Computed values

compound & case & theory & remark & result \\
\hline
self-trapped hole center in the peroxide configuration (q = +2) in amorphous In-Ga-Zn oxide (1:1:4 cation ratio) & - & HSE06 (relaxed in HSE06) & a learned potential made the glass; not checked against measurements, and a related check on crystals missed & standard deviation over sites at the top of the valence band of the effective correlation energy U 0.39 eV \\
intermediate that forms as the OH⁻ ion splits the Si–O bond of an aqueous Si(OH)$_3$-OSi(OH)$_3$ cluster used to model SiO$_2$ & 4 further explicit waters, etchant at 1 mol/L, associative path; at this point: adduct & ωB97M-V/SMD//B3LYP-D4 & - & Wiberg bond index of the Si–O bond to the leaving group 0.64; central Si atomic charge (IAO) 1.87 e; IAO atomic charge on the departing O atom -1.03 e \\
gaseous YI3 & name: yttrium triiodide & ωB97X-D3(BJ) & - & zero-point energy E$_{ZP}$ 0.050 eV \\
SiO$_2$ (amorphous, Si:OH = 6:1, model formula Si$_{36}$O$_{75}$H$_6$) & reaction Si-OH + HCl → Si-Cl + H2O of one molecule with one Si-OH bond, at one 1.61 Å bond picked for a low transition state, with the attacked Si bonded to 4 O, and the leaving O to 1 H and 1 Si at an angle of 125° to the bond, in the product & r²SCAN+rVV10 & the glass is a bond-switching model & Bader atomic charge Q of the attacked silicon centre 3.21 e; QTAIM charge of the molecule's Cl atom -0.76 e \\
(In, Nb)-codoped t-Hf$_{0.5}$Zr$_{0.5}$O$_2$ (P42/nmc) with dopants on 12.5% and 12.5% of cation sites, respectively & no applied stress, one SQS realization with cell contents Hf$_{12}$Zr$_{12}$In$_4$Nb$_4$O$_{64}$ & PBEsol & not checked against measurements; the tetragonal cell is distorted, and is tetragonal only on average; the cell is held, and may deform if free & average ion-clamped dielectric constant ε$_∞$ 5.47 \\
ferroelectric orthorhombic hafnium dioxide & N–vacancy complex (N$_{\mathrm{O}}$–Va$_{\mathrm{O}}$), minimum-energy configuration at every charge state & HSE06 & not checked against measurements & lowest of the three principal elastic dipole components, charge +1, Fermi level pinned to the VBM (positive = lattice dilation) -5.4 eV; middle of the three eigenvalues of the elastic dipole P, charge state q = +1, Fermi level pinned at the VBM, P > 0 for expansion 3.4 eV; maximum principal elastic dipole, charge +1, E$_F$ − E$_{VBM}$ = 0 (positive for expansion) 7.1 eV \\
bare (111) face of copper & methoxo(methyl)bis(methylcyclopentadienyl)hafnium adsorbed on a full inhibitor layer of ethanol (bound by EtOH → C2H5O* + ½ H2; 4.7 per nm²), less one molecule per cell,, in-plane cell area 1.48 nm², pressure of the gas 10 Pa & transition-state theory on optB88-vdW//r²SCAN+rVV10 & not checked against measurements; the inhibitors move aside, over an unknown barrier; with estimated vibrations & log₁₀ of the equilibrium fractional surface coverage of the undissociated molecule at 250 °C, reactions excluded -4.5 \\
gaseous SeH(CF3) & name: hydrido(trifluoromethyl)selenium & ωB97X-D3(BJ) & - & Hirshfeld charge of the selenium atom 0.01 e; Hirshfeld charge of the hydrogen atom 0.06 e; trifluoromethyl group charge (Hirshfeld) -0.07 e \\